DFT results

N12-SX run on PdFeOTe (P4/nmm), at p = 4.5 GPa finished: magnetic moment = 0.9 μB per atom
DFT (r2SCAN) run on NiSnO₃ (R3̄) finished: magnetic moment = 0.4 μB per atom
DFT (LDA) run on Ru₂Cu (P6̄m2) finished: magnetic moment = 0.0 μB per atom
TM run on MnAu₂ (I4/mmm), at the lattice parameters of TiAu₂ finished: magnetic moment = 1.4 μB per atom; vs observed: unstrained MnAu2 (I4/mmm): saturation moment per atom 1.16 μB (in a saturating field, field-induced ferromagnetic state, above 20 kOe)
DFT (PBEsol) run on Sr₄CoAu (P4/mmm) finished: magnetic moment = 0.0 μB per atom
hybrid DFT (HSE06) run on rock-salt NiO (remark: not the ground state) finished: magnetic moment = 1.0 μB per atom
DFT (r2SCAN) run on Ti₃Mg₅ (Pmmm), at the lattice parameters of Ti₃In₅ finished: magnetic moment = 0.5 μB per atom
DFT (r2SCAN) run on LuCoC (P4₂/mmc) finished: magnetic moment = 0.4 μB per atom
DFT (r2SCAN) run on Cd₂HgMnS₄ (R3m) (remark: not the ground state) finished: magnetic moment = 0.6 μB per atom
OFR2 run on NiGa₂S₄ (C2/m), uniaxial [010] strain of -4.5%, laterally clamped finished: magnetic moment = 0.0 μB per atom
PBEsol+SOC run on cubic Laves phase NdIr₂ finished: magnetic moment = 1.0 μB per atom; vs observed: saturation moment per atom 0.49 μB (cubic Laves)
DFT (LDA) run on MnHgSeTe (Cm) finished: magnetic moment = 0.0 μB per atom
WC run on L10 NiFe, uniaxial strain ε = -1.5% along [100] finished: magnetic moment = 1.6 μB per atom; vs observed: unstrained Fe0.5Ni0.5 (alloy, Fm-3m): saturation moment per atom 1.56 μB (single crystal, 300 K, disordered, volume magnetization)
DFT (PBEsol) run on Mg₃NiO₄ (Pm3̄m), uniaxial strain ε = +3% along [110] finished: magnetic moment = 0.0 μB per atom
DFT (r2SCAN) run on Fe3Al (Fm-3m), +1.2% biaxial strain in the (111) plane finished: magnetic moment = 1.9 μB per atom; vs observed: unstrained Fe3Al (Fm-3m): saturation moment per atom 1.3 μB
AM05 run on FeCo₃Pt₂ (P2/m) finished: magnetic moment = 1.4 μB per atom
DFT (PBEsol) run on AgCuF₆ (P312), shear strain of +2.4% between the [112̄0] and [11̄00] directions finished: magnetic moment = 0.0 μB per atom
hybrid DFT (HSE06) run on IrRh₅Ni₃ (P31m) finished: magnetic moment = 0.3 μB per atom
rVV10 run on CoBa₂I₆ (C2/m) finished: magnetic moment = 0.3 μB per atom
TM run on NaLaVO₄ (P4/nmm), uniaxial strain ε = -1.5% along [001] (remark: not the ground state) finished: magnetic moment = 0.1 μB per atom
DFT (PBEsol) run on NiSbO₂ (C222₁), uniaxial strain ε = +3% along [100] finished: magnetic moment = 0.3 μB per atom
DFT (PBEsol) run on L12 Mn3Ge (Pm-3m), -1% biaxial strain in the (001) plane finished: magnetic moment = 1.2 μB per atom; vs observed: unstrained Mn3Ge (D0_22, I4/mmm): saturation moment per atom 0.23 μB (298 K, composition Mn3.4Ge)
rev-vdW-DF2 run on Fe₆Ni₃SiGe₂ (Imm2) finished: magnetic moment = 1.2 μB per atom
MS-PBEl run on CdLa2VO6 (R-3), on the lattice of MgLa2VO6 finished: magnetic moment = 0.1 μB per atom
WC run on Pt₈Ni₂ZnHg (I4/mmm) finished: magnetic moment = 0.2 μB per atom
DFT (r2SCAN) run on Fe₂Pd₃Ag (P4/mmm) finished: magnetic moment = 1.2 μB per atom
r²SCAN-L run on FeBe3 (P4/mmm), +1.6% uniaxial strain along [110], other dimensions held (remark: not the ground state; doubtful: it relaxed to a cell whose proportions differ from the given one's by over 8%) finished: magnetic moment = 0.0 μB per atom
r²SCAN+D3(BJ) run on VW₂S₄ (C2/m) finished: magnetic moment = 0.4 μB per atom
HISS run on PtNi₃ (R3̄m), shear strain of +4.5% between the [11̄00] and [0001] directions (remark: doubtful: the cell isn't fully relaxed) finished: magnetic moment = 0.8 μB per atom; vs observed: unstrained Ni0.75Pt0.25 (alloy): saturation moment per atom 0.44 μB
DFT (r2SCAN) run on ZrCo₂P₂ (I4/mmm) finished: magnetic moment = 0.3 μB per atom
r²SCAN+rVV10 run on VS₂ (R3̄m), at the lattice parameters of TaS₂ finished: magnetic moment = 0.3 μB per atom
BLYP run on rhombohedral NiF₃ (R3̄c) finished: magnetic moment = 0.2 μB per atom